SrOsCl6 [R-3m] / DFT-HSE06 / calculated band gap Eg: 1.6 eV
ScVF7 [#63] / r2SCAN+U / DOS effective mass md* of the conduction band: 25 m0 / NC (300 K): 3.1e+21 cm^-3 / energy difference from the first conduction band to the next with the same spin: 0.00 eV / valence-band density-of-states effective mass: 35 m0 / effective valence band density of states (300 K): 5.2e+21 cm^-3 / energy separation to the next valence band of the same spin: 0.00 eV
MoPt4Cu [#12] / DFT-r2SCAN / perceptual lightness L*: 86 / a*: 0.00 / CIELAB yellow-blue coordinate b*: 1 / C* value in CIELAB color space: 1
Mg2IrCu [#123] / DFT-r2SCAN / ⟨V_Bader⟩(Mg): 5.2 Å3 / ⟨V_Bader⟩(Ir): 27.4 Å3 / ⟨V_Bader⟩(Cu): 21.8 Å3
Ba2OClF [P3m1] / DFT-HSE06 / calculated band gap Eg: 4.7 eV
YPd3Au2 [#65] / DFT-r2SCAN / ΔHf: -0.6 eV per atom
NbPd2Cu [#139] / DFT-r2SCAN / Js: 0.032 T / degree of spin polarisation at the Fermi energy: 23 %
Cu2Ag3Zn4 [C2/m] / DFT-r2SCAN / worst-axis ρ0λ: 13.4 ×10⁻¹⁶ Ω m²